First-principles data

At the r2SCAN meta-GGA level, Si-site As in beta-Si3N4 (charge -1) (remark: such values missed their lab check) shows an initial-state N 1s binding-energy shift from the perfect crystal (mean over 3 atoms 1.7 Å from the defect's centre) of -0.38 eV, an initial-state N 1s binding-energy shift from the perfect crystal (one atom 2.6 Å from the defect's centre) of -2.91 eV, an initial-state Si 2p binding-energy shift from the perfect crystal (mean over 4 atoms 2.9 Å from the defect's centre, the lower in value of 2 sorts there) of -0.46 eV, an initial-state Si 2p binding-energy shift from the perfect crystal (mean over 2 atoms 2.9 Å from the defect's centre, the higher in value of 2 sorts there) of -0.40 eV, an initial-state N 1s binding-energy shift from the perfect crystal (one atom 2.9 Å from the defect's centre) of -0.19 eV and an initial-state Si 2p binding-energy shift from the perfect crystal (one atom 3.6 Å from the defect's centre) of -1.49 eV.